OH-terminated α-cristobalite SiO2(101) bearing 4.9 single Si–OH groups per square nanometer, surface O atom (bonded to Si, and to Al of the adsorbate; 0.4 Å below the adsorbate-free surface's top heavy atom) beside the adsorbed product of the step Al-O-H* + Hf(NMe2)4 → Al-O-Hf(NMe2)3* + HNMe2 (earlier: AlMe3 monomer binds at O-H and loses Me as CH4, then H2O replaces the grafted group's Me with OH, releasing CH4 (twice)), adsorbed at an areal density of 0.61/nm²; r²SCAN ΔSCF on r²SCAN+rVV10 geometries (remark: its lab check passed, but had no case like this; the product may have lower forms); core-level O 1s binding energy (from the vacuum level of the adsorbate-free surface, calibrated to one measured line): 536.90 eV; core-level O 1s binding-energy shift (relative to the substrate's own line): -1.07 eV; initial-state part of the O 1s shift (relative to the substrate's own line): -0.91 eV; final-state (screening) part of the O 1s shift (relative to the substrate's own line): -0.16 eV